Calculated properties

HSE12 gives NiCu6 (C2/m) (+0.75% uniaxial strain along [010]) a calculated VBM–CBM gap of 0.00 eV.